First-principles data

We ran HSE06 on the (101) face of tetragonal FeAuZn (space group P4/nmm, #129) (11.3 Å slab) (remark: doubtful: it includes the strain energy of another functional's geometry) and found that its surface energy per unit area is 1.24 J/m².

When Ti3S4Se2 (space group P3m1) is calculated with rVV10, the electronic density of states near the Fermi level (within about 0.4 eV) is 0.306 states/eV per atom.